Calculated properties

HfZr6Bi2 [P-62m] by r2SCAN → principal EFG component Vzz at the Hf site 6.75 ×10²¹ V/m², asymmetry parameter of the electric field gradient at Hf 0.00, magnitude of e²qQ/h at the Hf site 550 MHz, highest-frequency Hf NQR line 118 MHz, principal EFG component Vzz at the Bi site 7.48 ×10²¹ V/m², asymmetry parameter of the electric field gradient at Bi 0.00
Ba(BF4)(PF6) [P-62m] by r2SCAN → effective hole mass parallel to the ab plane 46 m_0, hole eff. mass (c direction) 24 m_0
LaAg3Se3 [R-3] by r2SCAN+rVV10 → distance between the nearest silver and selenium atoms 2.66 Å, distance between the nearest lanthanum and selenium atoms 3.00 Å
Y4AsPS2 [P2/m] by r2SCAN → yttrium 4d density of states at the Fermi energy per eV per yttrium atom 0.53, arsenic 4s density of states at the Fermi energy per eV per arsenic atom 0.003, arsenic 4p density of states at the Fermi energy per eV per arsenic atom 0.086, phosphorus 3p density of states at the Fermi energy per eV per phosphorus atom 0.070, sulfur 3p density of states at the Fermi energy per eV per sulfur atom 0.070
Ag6InGa8 [R-3] by r2SCAN → elastic tensor component C11 90.3 GPa, elastic tensor component C12 74.9 GPa, elastic tensor component C13 58.8 GPa, elastic tensor component C33 87.7 GPa, elastic tensor component C44 20.7 GPa, elastic tensor component C14 4.5 GPa
Zn2TiON2 [Cmc2_1] by r2SCAN → principal EFG component Vzz at the N site -2.33 ×10²¹ V/m², asymmetry parameter of the electric field gradient at N 0.26, magnitude of e²qQ/h at the N site 1.15 MHz, highest-frequency N NQR line 0.939 MHz
CoInSn2Te [P4/mmm] by r2SCAN+rVV10 → solar absorptance αs (opaque) 44 %, VLT (10 nm film) 10 %, width of the photon-energy range with hyperbolic dispersion 0.00 eV, average interband contribution to Im(ε) in the 800–2500 nm range 14
Er5Ni2Te2 [Cmcm] by r2SCAN → average interband contribution to Im(ε) in the 800–2500 nm range 24
MnTa2(P2O7)3 [P2_1/c] by r2SCAN+U → average volume per atom 13.6 Å³/atom
C14H10N2Se [C2/c] by r2SCAN+rVV10 → average volume per atom 9.9 Å³/atom
BiMgCrO5 [P2_1/c] by r2SCAN+U → distance between the nearest chromium and oxygen atoms 1.68 Å, distance between the nearest magnesium and oxygen atoms 2.02 Å, distance between the nearest bismuth and oxygen atoms 2.15 Å
Ta4Ru2N [Fd-3m] by r2SCAN → λ at the reflectance dip 420 nm, reflectance at the dip 47 %